atomic chlorine on the silicon-terminated (001) facet of NiSi in the MnP structure (one adatom per cell), cut leaving the top layer 0.59 Å over a (Ni) layer, lateral cell area 103 Å² by r²SCAN (remark: not checked against measurements; the bare face reconstructs in this cell) => k∥-conserving fraction of electron reflection 0.70, fraction of electrons undergoing interband reflection 0.31
O interstitial in amorphous In-Ga-Zn-O (In:Ga:Zn = 10:1:1), site that forms a peroxide in charge state 0, with one O bonded to Zn at 2.10 Å and In at 2.28 Å and the other to In at 2.18, 2.19 and 2.37 Å by HISS (remark: a learned potential made the glass; not checked against measurements, and a related check on crystals missed; one site in one model; includes a lasting rearrangement of the glass) => transition level ε(0/-2) measured down from the CBM 0.92 eV, transition level ε(0/-2) measured from the VBM 2.08 eV
SiBr3Cl_ads → SiBr2Cl_ads + Br_ads on silicon-terminated TiSi2(111) with the C54 structure by harmonic transition-state theory on RPBE//rev-vdW-DF2 => log10(k_rev/s⁻¹) at 300 °C, per site at unit coverages 1.9, log10 of the reaction probability per incident gas molecule at 300 °C -12.4
Ga2O3 with an amorphous structure, Ga atom (bonded to 4 O; 3.96 Å from the defect) at an O vacancy holding one H (charge -1; as H on metal; the missing O was bonded to 3 Ga; nearest metals Ga at 1.6 Å, Ga at 1.9 Å, Ga at 2.4 Å, Ga at 3.2 Å and Ga at 3.5 Å) by HSE06 on r2SCAN geometries (remark: such values missed their lab check; a learned potential made the glass; metals trap two of the electrons, and in HSE06 such forms are almost never as stable as charge +1) => ⁷¹Ga quadrupolar coupling constant C_Q -13.3 MHz
pristine copper (111) substrate, O atom (bonded to 3 Cu of the surface) of adsorbed atomic O, at a coverage of 1.14/nm² by PBEsol ΔSCF on r2SCAN+rVV10 geometries (remark: not checked against measurements) => XPS chemical shift of O 1s vs. O bonded to 2 H in H2O(g) (adsorbate-free surface work function added) -5.94 eV
amorphous In-Ga-Zn oxide (In:Ga:Zn = 1:1:4), Zn atom (bonded to 4 O; 3.74 Å from the defect) at an O vacancy holding one H (charge -1; as H on metal; the missing O was bonded to 4 Zn; nearest metals Zn at 1.5 Å, Zn at 1.7 Å, In at 2.1 Å, Zn at 2.7 Å and Zn at 3.3 Å) by HSE06 on r2SCAN geometries (remark: such values missed their lab check; a learned potential made the glass; it may ionize in a larger cell; metals trap two of the electrons, and in HSE06 such forms are almost never as stable as charge +1) => ⁶⁷Zn quadrupolar coupling constant C_Q -15.2 MHz
N on O's site in amorphous In-Ga-Zn oxide (In:Ga:Zn = 2:1:2), at an O site originally bonded to Zn at 2.01 Å, In at 2.08 Å, In at 2.19 Å, In at 2.24 Å by r²SCAN (remark: a learned potential made the glass; not checked against measurements, and a related check on crystals missed; a single hole may be bound too weakly; one site in one model) => effective correlation energy U_eff -0.31 eV
InGaZnO4 [P2/m], F on O's site next to interstitial F, Ga and Zn ordered in rows, charge +1, spin 1/2, on the O site with 2 Ga and 2 Zn at a mean 1.99 Å, about C1 symmetry, nucleus: O with 1 Ga at 1.90 Å and 2 Zn at 2.00 to 2.02 Å, 2.29 Å from the atom with the most spin by HSE06 => integrated p spin density inside the atomic PAW sphere 0.393 electrons
amorphous SiOCN with 11% H (modelled as Si40O40N18C10H14), reaction Si-N + H2 → Si-H + H-N of one molecule with one Si-N bond, at one 1.74 Å bond picked for a low transition state, with the attacked Si bonded to 1 O, 1 N and 2 C, and the leaving N to 1 H and 2 Si at angles of 113° and 121° to the bond by transition-state theory on r2SCAN+rVV10 (remark: not checked against measurements; the glass is a bond-switching model; may be several orders of magnitude too high; the highest of 2 saddles; no tunnelling or back reaction) => log10 of the rate constant in s⁻¹ from the pre-reaction complex at 25 °C -22.6, lg r at 25 °C (reaction frequency r per bond in s⁻¹, gas uptake equilibrated at 1 bar) -24.5
Cu_Al at the metastable Σ5 (310)[001] STGB in θ-CuAl2, occupying an Al lattice site 1.5 Å away from the interface plane, one antisite in 0.91 nm² by r²SCAN (remark: not checked against measurements) => E_seg relative to a substitutional site in bulk CuAl2 (negative if bound) -0.50 eV
OH⁻-mediated Si–N bond breaking in the Si(NH2)3-NH2 cluster model of silicon nitride in water, 1 M etchant, 3 more waters treated explicitly, associative channel by PBE0-D3(BJ)/SMD//B3LYP-D4 (remark: this method missed its lab check) => Gibbs free energy of the reactant complex relative to the separated reactants at 25 °C 26.3 kJ/mol, relative Gibbs energy of TS1 (Si-O formation, 25 °C, separated reactants taken as zero) 73.6 kJ/mol, G_rel of the 1st intermediate (adduct, T = 25 °C, referenced to separated reactants) 44.4 kJ/mol, Gibbs free energy change from the isolated reactants to the second transition state (hydrogen transfer) at 25 °C 41.2 kJ/mol, ΔG of the second intermediate vs. separated reactants (adduct, 25 °C) 30.1 kJ/mol, ΔG of the product complex vs. separated reactants (25 °C) -35.9 kJ/mol
interstitial-type O defect near the boundary of non-crystalline Al2O3 on non-crystalline InGaZnO4, 1.5 Å from interface 1 in a-InGaZnO4, bonded to 1 O for q = +2 and to 1 Al + 1 Ga for q = -2 by HSE06 (remark: one site in one model; includes a wider rearrangement of the stack; not converged with the cell's size; this method missed its lab check) => effective correlation energy U for defect charge q = +1 1.05 eV
gas-phase dissociative electron attachment e⁻ + MoO2MeCl → Mo(O)MeCl + O⁻ by r2SCAN-D4//ωB97X-D3(BJ) (remark: not checked against measurements) => 0 K thermochemical limit for the reaction 5.22 eV
pristine aluminum (111) substrate, surface Al atom (bonded to 6 Al, and to N of the adsorbate; 0.5 Å above the adsorbate-free surface's top heavy atom) beside the adsorbed product of the step Hf(NMe2)4 → Hf(NMe2)3* + NMe2*, at a coverage of 0.91/nm² by r2SCAN+rVV10 (remark: the product may have lower forms) => length of the shortest aluminum–aluminum bond 2.84 Å, Al-Al bond length (max) 2.91 Å, surface–adsorbate Al–N bond length 2.04 Å
aqueous TaO(OH)2-OTaO(OH)2 + NH3 reaction (Ta–O cleavage, Ta2O5 cluster model), 3 additional explicit waters, etchant concentration 1 mol/L, via initial coordination of the entering group to the metal by ωB97M-V/SMD//B3LYP-D4 (remark: this method missed its lab check; the change with temperature is unreliable; the metal has fewer neighbors than in many solids, so may react far more easily than its film; the metal may hold too few waters; ωB97M-V's barriers on metals are below measured ones; forms with a further bridge, which can be much lower, were left out) => free energy of activation ΔG_act (80 °C, max. rise from reactants or any prior minimum) 68.5 kJ/mol, log10 of the per-bond transition state theory rate in s⁻¹ at 80 °C in 1 M etchant 2.7
amorphous In-Zn-O with In:Zn = 1:3, O atom (bonded to 1 In and 3 Zn; 3.78 Å from the defect) at interstitial H (charge +1; as a hydroxyl; nearest metals Zn at 2.3 Å, In at 2.7 Å, Zn at 2.7 Å, Zn at 2.8 Å and In at 2.8 Å) by r²SCAN (remark: not checked against measurements; a learned potential made the glass; without the cell's charged background, about 0.2 eV higher per unit of positive charge; with the core hole its sign may differ) => O 1s binding energy shift without final-state effects, relative to the O average in the defect-free film -0.10 eV, initial-state chemical shift of the O 1s XPS binding energy from the same atom's defect-free value 0.14 eV
aqueous [TeCl(OH)3(H2O)2], distorted octahedral, singlet by B3LYP-D4/C-PCM with no outer waters => interatomic distance between bonded tellurium and chlorine atoms 2.743 Å, shortest Te–O(hydroxide) distance 1.974 Å, longest Te–OH bond length 1.999 Å, shortest bond distance between tellurium and an aqua ligand 2.732 Å, largest Te–Ow bond distance 2.742 Å
the aqueous cleavage of the Si-As bond of Si(OH)3-AsH2 (a cluster model of arsenic-doped silicon) by F⁻, 3 further explicit waters, etchant at 1 mol/L, associative path by LC-ωPBE-D3(BJ)/SMD//B3LYP-D4 (remark: this method missed its lab check; the change with temperature is unreliable) => log10 of the per-bond transition state theory rate in s⁻¹ at 80 °C in 1 M etchant 4.0
otherwise H-covered Si(001)-2×1, reaction H* + Cl* → HCl(g) (recombinative desorption) at the two atoms of one dimer (Si-H and Ge-Cl), 2.36 nm² cell by HSE06-D3(BJ)//r2SCAN+rVV10 with a CCSD(T) cluster correction (remark: not checked against measurements) => overall reaction energy, products separated 2.46 eV, ΔE(ads. products), pre-desorption reaction energy 2.39 eV, desorption energy of the gaseous product 0.06 eV
wurtzite GaN with Yb on 8.33% of the cation sites, stress-free, one quasi-random Ga44Yb4N48 cell by r2SCAN+rVV10 (remark: this method missed its lab check) => optical dielectric constant normal to the c-axis 5.53, ε∞ parallel to c 5.69
EtSH adsorbed on α-quartz SiO2(0001) with 9.7 geminal silanols per nm², intact molecule, surface coverage 0.70 nm^-2 by r2SCAN+rVV10 => net QTAIM charge of the adsorbate 0.07 e, vacuum level shift upon adsorption -0.47 eV
aqueous conversion of [CoF4(H2O)2]⁻ (octahedral, singlet) to [CoF4(H2O)]⁻ (trigonal bipyramidal, quintet), stoichiometry completed with H₂O(l) by LC-ωPBE-D3(BJ)/SMD//B3LYP-D4 with no outer waters (remark: not checked against measurements) => Gibbs energy change under standard-state conditions at 25 °C -28.4 kJ/mol
gas-phase dissociative electron attachment e⁻ + HfCp2Me → HfCpMe⁻ + Cp by B2GP-PLYP-D3(BJ)//ωB97X-D3(BJ) (remark: not checked against measurements; spin-contaminated) => 0 K thermochemical limit for the reaction 4.48 eV
Mo [Im-3m], Cl adatom on the (110) surface, unreconstructed vicinal (5 4 -1) surface, steps along [1-11], terrace width 11.5 Å, one Cl atom per 8.1 Å of step length by RPBE on rescaled PBEsol geometries (remark: not checked against measurements) => energetic preference for the best step site over the best terrace site (positive for accumulation at steps) 0.46 eV, change in step formation energy per unit length when Cl moves from a terrace site to a step site -55 meV/Å, log10 of the step-to-terrace site occupancy ratio (most stable site of each, dilute Boltzmann estimate at 25 °C) 7.7, log10 of the step-to-terrace site occupancy ratio (most stable site of each, dilute Boltzmann estimate at 200 °C) 4.9, log10 of the step-to-terrace site occupancy ratio (most stable site of each, dilute Boltzmann estimate at 400 °C) 3.4